{"compound": "(0001) surface of β-Si3N4 covered by 6.0 NH2 and 6.0 NH per nm²", "system": "reaction N-SiH2I* + NH3 → N-SiH2(NH2)* + HI (co-reactant's ligand exchange; following N-H* + SiH2I2 → N-SiH2I* + HI; the grafted Si is bonded to one NH of the surface), 1.50 nm² cell", "method": "transition-state theory on RPBE//r2SCAN+rVV10", "remark": "r2SCAN+rVV10 missed its lab check on barriers; the products lie above the transition state", "log10 r (r in s⁻¹ per free site), from the gas phase at 1 Torr and 100 °C": -5.4, "log10 r (r in s⁻¹ per free site), from the gas phase at 1 Torr and 200 °C": -3.9, "log10 r (r in s⁻¹ per free site), from the gas phase at 1 Torr and 300 °C": -2.8, "log10 r (r in s⁻¹ per free site), from the gas phase at 1 Torr and 400 °C": -2.1}
{"compound": "gas-phase reaction AlH2(CH3O) → AlH2 + CH3O", "method": "rev-vdW-DF2//PBE0-D3(BJ)", "remark": "not checked against measurements", "reaction enthalpy at 298 K [kJ mol⁻¹]": 458.6}
{"compound": "bare NiAl(110) surface", "system": "surface Ni atom (bonded to H, 6 Al and 4 Ni, and to Si of the adsorbate; 0.1 Å above the adsorbate-free surface's top heavy atom; one of 2 alike) beside intact adsorbed SiH2Cl2, coverage 1.08 per nm²", "method": "RPBE ΔSCF on r2SCAN+rVV10 geometries", "remark": "its lab check passed, but had no case like this; partly dissociated, with a bond stretched by over 18%", "Ni 2p3/2 XPS peak position on a Fermi-referenced binding-energy scale calibrated with one measured line [eV]": 853.39, "Ni 2p3/2 BE shift from the substrate signal [eV]": 0.52}
{"compound": "MgCl2(10-14)", "system": "reaction Mg* + 2 Cl* + Hacnac(g) → Mg vacancy + MgCl(acnac)(g) + HCl(g) (acnac = 4-iminopent-2-en-2-olate) at a top Mg atom (originally bonded to 5 Cl), 1.56 nm² cell", "method": "r2SCAN+rVV10", "remark": "this method missed its lab check on which materials etch", "energy of the overall reaction per atom removed [eV]": 2.92}
{"compound": "one added water molecule (whole or as two hydroxyls) in amorphous In-Ga oxide (In:Ga = 3:1)", "system": "at a site beside a void where it rests at charge 0 as two hydroxyls, with O bonded to Ga at 1.97 Å, In at 2.23 Å, In at 2.63 Å, and O bonded to Ga at 1.91 Å, In at 2.28 Å", "method": "HSE06", "remark": "a learned potential made the glass; not checked against measurements, and a related check on crystals missed; one site in one model", "dissociation energy ΔE_diss (intact molecule → two hydroxyls) [eV]": -0.86}
{"compound": "a-SiO2 (4.1 OH/nm²)", "system": "dicarbonyl(cyclopentadienyl)(ethyl)ruthenium adsorbed on a full inhibitor layer of (dimethylamino)trimethylsilane (bound by SiMe3(NMe2) + H* → SiC3H9* + C2H7N; 2.8 per nm²), 1.45 nm² cell", "method": "transition-state theory on ωB97M-V//r2SCAN+rVV10", "remark": "not checked against measurements; one patch of a glass that a learned potential made; the slab has a lower form; with estimated vibrations", "log10 of the first-order rate constant for molecular desorption in s⁻¹ at 150 °C": 10.8, "log10 of the first-order rate constant for molecular desorption in s⁻¹ at 250 °C": 12.2, "log10 of the first-order rate constant for molecular desorption in s⁻¹ at 350 °C": 13.1}
{"compound": "clean Pt(111)", "system": "one impact of a neutral 14.3 eV Xe atom, incident at 45° from the normal, on a line that passes 0.97 Å from Pt at the top and 1.34 Å from Pt at the top, slab at 0 K, depths below the host's highest atom, negative above it", "method": "r2SCAN molecular dynamics", "remark": "one trajectory, not a mean", "instantaneous separation r between the projectile and its nearest neighbour at 90.3 fs [angstrom]": 2.03, "instantaneous separation r between the projectile and its nearest neighbour at 94.3 fs [angstrom]": 2.00, "instantaneous separation r between the projectile and its nearest neighbour at 133.7 fs [angstrom]": 2.72, "instantaneous separation r between the projectile and its nearest neighbour at 174.4 fs [angstrom]": 2.95, "instantaneous separation r between the projectile and its nearest neighbour at 234.7 fs [angstrom]": 4.07, "instantaneous separation r between the projectile and its nearest neighbour at 275.2 fs [angstrom]": 4.64}
{"compound": "rutile magnesium fluoride", "space_group": "P42/mnm, No. 136", "system": "zirconium-for-magnesium substitution", "method": "HSE06", "highest stable defect charge state [e]": 2, "minimum stable charge state [e]": 0.00}
{"compound": "Si(100)-(2×1), with one H on each dimer atom", "system": "etch step (*Si)2(*SiH)SiBr + H2O(g) → (*Si)2SiBr(OH) + *SiH2 (H2O breaking the Si-Si dimer bond), 1.18 nm² cell", "method": "transition-state theory on HSE06-D3(BJ)//r2SCAN+rVV10", "remark": "r2SCAN+rVV10 missed its lab check on barriers", "log₁₀ of the barrier-crossing rate (s⁻¹ per free site) from the gas phase at 25 °C and 1 Torr": -18.1, "log₁₀ of the barrier-crossing rate (s⁻¹ per free site) from the gas phase at 250 °C and 1 Torr": -9.4, "log₁₀ of the barrier-crossing rate (s⁻¹ per free site) from the gas phase at 600 °C and 1 Torr": -4.6, "log10(k/s⁻¹) for barrier crossing from the adsorbed state at 25 °C": -12.3, "log10(k/s⁻¹) for barrier crossing from the adsorbed state at 250 °C": -2.2}
{"compound": "amorphous In-Zn oxide (In:Zn = 1:1)", "system": "Zn atom (bonded to 4 O; 2.54 Å from the defect) at an O vacancy holding two H (charge +2; as one H on metal and a hydroxyl; the missing O was bonded to 3 In and 1 Zn; nearest metals Zn at 1.9 Å, In at 2.2 Å, In at 2.2 Å, In at 2.7 Å and Zn at 3.3 Å)", "method": "LAK on r2SCAN geometries", "remark": "such values missed their lab check; a learned potential made the glass; the structure isn't a minimum in HSE06", "⁶⁷Zn NMR quadrupolar coupling parameter C_Q [MHz]": 10.0}
{"compound": "clean Ru(0001)", "system": "reaction Ru(dmpd)2 → C14H21Ru* + H* (by C-H scission; Ru(dmpd)2 = bis(2,4-dimethylpentadienyl)ruthenium) at a full inhibitor layer of butanethiol (bound by BuSH → C4H9S* + ½ H2; 5.7 per nm²), less one molecule per cell,, 1.57 nm² cell, gas at 10 Pa", "method": "transition-state theory on rev-vdW-DF2//r2SCAN+rVV10", "remark": "not checked against measurements; an unconfirmed saddle; with estimated vibrations", "Arrhenius parameter Ea for the rate constant from the adsorbed state at 250 °C [eV]": 2.92, "log10 of the forward rate constant from the adsorbed state (s⁻¹) at 250 °C": -15.8, "log10 of the fraction of impinging molecules that react at 250 °C": -30.3}
{"compound": "intermetallic Y3Ir", "space_group": "Pnma, No. 62", "system": "r2SCAN structure, axes c < a < b", "method": "LAK", "ρ₀λ product along a (constant mean free path approximation) [×10⁻¹⁶ Ω m²]": 33.7, "product of bulk resistivity and electron mean free path for current along b, with constant mean free path [×10⁻¹⁶ Ω m²]": 31.5, "product of bulk resistivity and electron mean free path for current along c, with constant mean free path [×10⁻¹⁶ Ω m²]": 27.8, "resistivity scaling figure of merit ρλ (constant-λ approximation, from orientation-averaged σ) [×10⁻¹⁶ Ω m²]": 30.8}